{"formula": "RuCpEt(CO)2 adsorbed on α-cristobalite SiO2(101) with 4.9 single silanols per nm²", "case": "molecular adsorption, coverage 0.61 nm⁻²", "xc": "r2SCAN+rVV10", "d_min(H···O) for O-H···O hydrogen bonds donated by the surface [Å]": 1.99, "largest adsorption-induced change in Ru-C bond length [Å]": -0.015}